Compound & Space group & Case & Theory & Remark & Total formation energy of the relaxed residual defects [eV] \\
\hline
GaP & F-43m & recoiling Ga atom, bonded to 4 P, 144-atom cell at 0 K, kicked along [-1 0.15 0.55], 46° from pointing at a bonded neighbour, on a line that passes 1.1 Å from the P atom 4.4 Å ahead, one trajectory after a recoil of 27.1 eV & PBEsol on r2SCAN geometries & not checked against measurements; may depend on the cell's size, as an interstitial ended nearer an image of its vacancy; run without spin, though a magnetic state lies lower & 6.38 \\
InGaAs2 & - & recoiling In atom, CuAu-ordered zinc blende structure, bonded to 4 As, 144-atom cell at 0 K, kicked along [-0.48 -0.73 1], 14° from pointing at a bonded neighbour, on a line that passes 0.6 Å from the As atom 2.5 Å ahead, one trajectory after a recoil of 10.9 eV & RPBE on r2SCAN geometries & not checked against measurements & 4.49 \\
aluminium antimonide (AlSb) & F$\bar{4}$3m & lattice Al atom given an initial recoil energy, one 9.95 eV recoil event along [0.27 -0.77 1] in a 144-atom cell at 0 K, 4-fold coordinated by Sb, launched 48° from the vector to a bonded neighbour, initial line of flight passing 1.1 Å from the Al atom 4.2 Å ahead & HSE06 on r2SCAN geometries & not checked against measurements & 4.93 \\
diantimony tritelluride (Sb$_{2}$Te$_{3}$) & - & lattice Te atom given an initial recoil energy, tetradymite structure, 6-fold coordinated by Sb, 140-atom supercell at 0 K, r2SCAN+rVV10 lattice constants, recoil ~3° from [11$\bar{2}$0] and 45° from a bond direction, impact parameter 0.2 Å with the Te atom 4.3 Å ahead, single trajectory at 22.6 eV recoil energy & PBEsol on r2SCAN geometries & not checked against measurements; may depend on the cell's size, as an interstitial ended nearer an image of its vacancy & 3.65 \\
moly disulfide (MoS$_{2}$) & - & lattice S atom given an initial recoil energy, 2H, 3-fold Mo-coordinated PKA, 150 atoms, T = 0 K, r2SCAN+rVV10 lattice constants, PKA direction [0.7 0.3 -1 0.48] at 31° to a bond, impact parameter 0.8 Å on the S atom 4.4 Å ahead, one run, E$_{PKA}$ = 51.4 eV & HSE06 on r2SCAN geometries & not checked against measurements & 6.20 \\
disilicon dinitride oxide (Si$_{2}$N$_{2}$O) & - & lattice Si atom given an initial recoil energy, sinoite-type, a > b > c, 3 N + 1 O coordinated site, 200 atoms, T = 0 K, PKA direction [-0.32 1 -0.84], 36° off the closest bond, passing 1.0 Å from the O atom 3.6 Å ahead, one run with a 61.6 eV recoil & RPBE on r2SCAN geometries & not checked against measurements & 6.17 \\